crystal; case; theory; remark; Bader partial charge on the reacting Si atom in the transition-state structure [e]; Bader partial charge on the reacting Hf atom in the transition-state structure [e]
a-SiO₂ with an OH site density of 4.1 sites/nm²; "reaction O-[C4H12NSi]* + Hf(OtBu)4 → O-Hf(OtBu)3* + [C4H12NSi]OtBu (Hf(OtBu)4 = tetrakis(tert-butoxo)hafnium) at a full inhibitor layer of bis(dimethylamino)dimethylsilane (bound by SiMe2(NMe2)2 + H* → SiC4H12N* + C2H7N; 2.1 per nm²), 1.45 nm² cell"; r²SCAN+rVV10; "one patch of a glass that a learned potential made; the slab has a lower form"; 3.08; 2.65